Calculated properties

We ran r2SCAN+rVV10 on the Cd5 Na7(010) surface in C2/m and found that its work function φ is 3.20 eV.